Computed values

- aqueous cleavage of the Si-P bond of SiH2(OH)-PH2 (a cluster model of phosphorus-doped silicon) by OH⁻, associative pathway, 3 additional explicit waters, etchant concentration 1 mol/L: r2SCAN-D4/SMD//B3LYP-D4 (remark: this method missed its lab check) Gibbs energy ΔG of the post-reactive complex relative to the reactants at infinite separation (25 °C) -75.9 kJ mol⁻¹